Computed values

compound & system & theory & remark & net Bader charge of the nickel atom in the ground state [e] & Bader charge of Ni with the core hole (hole charge included) [e] \\
\hline
clean NiSi(010) surface (indexed in Pnma with b as the shortest axis) & surface Ni atom (bonded to 4 Si, and to N of the adsorbate; 0.7 Å above the adsorbate-free surface's top heavy atom) beside intact adsorbed Ta(NtBu)(NEt2)3, adsorbate coverage of 0.44 per nm² & r2SCAN on r2SCAN+rVV10 geometries & the thin slab distorts; the surface is metastable, as it has a lower form & -0.35 & -0.01 \\